We ran rev-vdW-DF2//r2SCAN+rVV10 on a neutral Ge atom on Si's site in strained Si(001)-2x1:H (−1.5% in-plane, negative for compression) (2.29 nm² cell) (remark: r2SCAN+rVV10 missed its lab check) and found that its segregation energy from the ninth atomic layer to the top atomic layer (negative if favourable) is 0.07 eV, its segregation energy from the ninth atomic layer to the second atomic layer (negative if favourable) is -0.02 eV, its segregation energy from the ninth atomic layer to the third atomic layer (between the dimer rows) (negative if favourable) is -0.03 eV, its segregation energy from the ninth atomic layer to the third atomic layer (under a dimer row) (negative if favourable) is 0.02 eV, its segregation energy from the ninth atomic layer to the fourth atomic layer (between the dimer rows) (negative if favourable) is -0.04 eV and its segregation energy from the ninth atomic layer to the fourth atomic layer (under a dimer row) (negative if favourable) is 0.04 eV.